Computed values

Crystal, Theory, Remark, Result
gas-phase abstraction Si(CH3)3(N(CH3)2) + OH → Si(CH3)3(N(CH2)(CH3)) + H2O, r2SCAN-D4//ωB97X-D3(BJ), -, reaction enthalpy ΔH_r (298 K) -117.8 kJ/mol
gas-phase reaction CH3C(O)CHCCH2 → CH2CCHCO + CH3, CCSD(T)//PBE0-D3(BJ), not checked against measurements, "heat of reaction, ΔH, at 298 K 356.8 kJ/mol"
gas-phase reaction Ti(NHMe)(NMe2)3 → TiH(NMe2)3 + HN=CH2, r2SCAN-D4//PBE0-D3(BJ), not checked against measurements, ΔrH(298 K) 207.1 kJ/mol
the gas-phase oxygen transfer MoO2I2 + CO → MoOI2 + CO2, PW6B95-D3(BJ)//ωB97X-D3(BJ), the same calculation in ωB97M-V missed its lab check on transition metals' reaction enthalpies, reaction enthalpy ΔH_r (298 K) 22.3 kJ/mol
gas-phase reaction MoCp2H2 + NH3 → MoCp2H(NH2) + H2, r2SCAN-D4//PBE0-D3(BJ), not checked against measurements, ΔrH(298 K) 67.7 kJ/mol
gas-phase reaction Sc(N(CH3)2)3 → ScH(N(CH3)2)2 + CH3NCH2, r2SCAN+rVV10//PBE0-D3(BJ), not checked against measurements, "heat of reaction, ΔH, at 298 K 200.4 kJ/mol"
gas-phase reaction cyclo[CH(CH2CH3)CH2CH2CH2CH2] → cyclo[CH(CH2)CH2CH2CH2CH2] + CH3, ωB97M(2)//PBE0-D3(BJ), not checked against measurements, "heat of reaction, ΔH, at 298 K 379.1 kJ/mol"
gas-phase ligand-exchange reaction ScBr3 + BH3 → ScHBr2 + BH2Br, r2SCAN-D4//ωB97X-D3(BJ), not checked against measurements, reaction enthalpy ΔH_r (298 K) 137.1 kJ/mol
gas-phase reaction Al(MeCp)(CH3)2 → Al(CH3)2 + MeCp, optB88-vdW//PBE0-D3(BJ), not checked against measurements, "heat of reaction, ΔH, at 298 K 297.6 kJ/mol"
gas-phase reaction AsH2(NHtBu) → AsH2(NH2) + Me2C=CH2, CCSD(T)//PBE0-D3(BJ), not checked against measurements, ΔrH(298 K) 69.2 kJ/mol
the gas-phase protolysis TiCl4 + HI → TiCl3I + HCl, r2SCAN-D4//ωB97X-D3(BJ), the same calculation in ωB97M-V missed its lab check on transition metals' reaction enthalpies, reaction enthalpy ΔH_r (298 K) 10.8 kJ/mol
gas-phase reaction BiH2(NEt2) → BiH2(NHEt) + C2H4, ωB97M(2)//PBE0-D3(BJ), not checked against measurements, ΔrH(298 K) 75.0 kJ/mol